First-principles data

Task: estimate the PBE result for ordered NbS0.75Se1.25 (P3m1) (biaxial ε∥ = +3%, (0001) plane) (remark: doubtful: the average over energy may be far from the value at the Fermi level itself, and can even change the other way).
Answer: density of states within about 0.4 eV of the Fermi level 0.739 states/eV per atom

Q: What does LDA give for ordered Ga0.75Al0.25P (P3m1) (uniaxially strained by +2% along [0001])?
A: The hole mass (harmonic mean over directions) is 0.269 m_e, the energy relative to the unstrained cell is 4.279 meV/atom and the uniaxial stress, positive in tension is 3.410 GPa.